DFT results

## beta-gallium oxide (C2/m), pair made of Ga-site Ca and an O-site vacancy, charge -1, on the O site with 3 Ga at 1.84 to 1.94 Å and the Ga site with 6 O at 1.94 to 2.07 Å
DFT (r2SCAN) results
remark: such values missed their lab check, which had only other elements
Ga 2p ΔBE (initial state, defective minus perfect crystal, 2-atom average at 2.3 Å from the defect center): -0.11 eV
Ga 2p ΔBE (initial state, defective minus perfect crystal, 2-atom average at 3.2 Å from the defect center): -0.48 eV